Calculated properties

At the HSE06 on r2SCAN geometries level, a Zn atom (bonded to 4 O; 3.15 Å from the defect) at interstitial H (charge +1; as a hydroxyl; nearest metals In at 2.5 Å, Zn at 2.6 Å, Zn at 2.8 Å, Ga at 2.9 Å and Zn at 3.2 Å) in low-density non-crystalline InGaZnO4 (mass density 5.53 g/cm³) (remark: such values missed their lab check; a learned potential made the glass) shows a ⁶⁷Zn NQCC (C_Q) of 20.5 MHz.